Computed values

We ran BEEF-vdW on Mg₃CdO₄ (space group No. 65) and found that its bulk modulus is 139 GPa. When FeMn₂Si (space group No. 216) is calculated with PBEsol (remark: not the ground state; doubtful), the bulk modulus is 256 GPa. When Ga₂NiRh₃ (space group No. 164) is calculated with PET-OMat-S (machine-learned potential), the bulk modulus is 195 GPa. When GaNiRuSc (space group No. 216) is calculated with GAM, the bulk modulus is 141 GPa. When SnPbY₂O₆ (space group No. 148) is calculated with PBEsol, the bulk modulus is 113 GPa. When CaGeTe2 (space group R-3m) is calculated with PBEsol, the bulk modulus is 47 GPa. When Al₂La₂Se₃S (space group No. 6) is calculated with PBEsol, the bulk modulus is 65 GPa. When InCoFeTi (space group No. 216) is calculated with r2SCAN, the bulk modulus is 187 GPa. When WNi2Ag (space group P4/mmm) is calculated with MACE-MPA-0 (machine-learned potential), the bulk modulus is 155 GPa. We ran MACE-MPA-0 (machine-learned potential) on Gd₃MgO (space group No. 221) (remark: not the ground state) and found that its bulk modulus is 70 GPa. We ran PBEsol on Pd₂Rb₄AsP₃ (space group No. 6) and found that its bulk modulus is 23 GPa. We ran EAM (force field) on Pd2PtAg (space group P4/mmm) and found that its bulk modulus is 164 GPa. We ran PET-MAD-S 1.6 (machine-learned potential) on AlGaPSb (space group No. 160) and found that its bulk modulus is 64 GPa. We ran PBEsol on NaRbTeBr₆ (space group No. 149) and found that its bulk modulus is 9 GPa. When Rh2MgIn (space group P4/mmm) is calculated with HSE06, the bulk modulus is 148 GPa. When MgLa2GaN (space group P4/mmm) is calculated with SevenNet-l3i5 (machine-learned potential), the bulk modulus is 68 GPa. When Sr2AgAl (space group Amm2) is calculated with PBEsol, the bulk modulus is 29 GPa. We ran PBEsol on Cu₄SrP₂ (space group No. 166) and found that its bulk modulus is 101 GPa. When Ba2HFCl2 (space group P-4m2) is calculated with optPBE-vdW, the bulk modulus is 40 GPa. When RbTe (space group No. 55) is calculated with PBEsol, the bulk modulus is 15 GPa. When InZnPtTi (space group No. 216) is calculated with PBEsol, the bulk modulus is 148 GPa. When Sc₂Se₃ (space group No. 148) is calculated with PBEsol, the bulk modulus is 52 GPa. We ran PBEsol on VNbZrN₃ (space group No. 8) and found that its bulk modulus is 293 GPa. We ran MACE-MPA-0 (machine-learned potential) on SrPbHf2O6 (space group Imm2) and found that its bulk modulus is 161 GPa. We ran HSE06 on HfIn₄O₈ (space group No. 12) and found that its bulk modulus is 133 GPa. When Al4PAsSb2 (space group R3m) is calculated with PET-MAD-S 1.6 (machine-learned potential), the bulk modulus is 61 GPa. We ran PBEsol on Na4Li2PSb (space group Amm2) and found that its bulk modulus is 23 GPa. We ran Stillinger-Weber (force field) on HgCd₅Se₄Te₂ (space group No. 156) and found that its bulk modulus is 48 GPa. We ran PBEsol on Be₂TeSe (space group No. 65) and found that its bulk modulus is 62 GPa. When Nb₂TaCN₂ (space group No. 38) is calculated with PET-OMat-S (machine-learned potential), the bulk modulus is 305 GPa. We ran HSE06 on InTi₂ScC (space group No. 123) and found that its bulk modulus is 142 GPa. When Cd₃MgSeTe₃ (space group No. 156) is calculated with PBEsol, the bulk modulus is 42 GPa.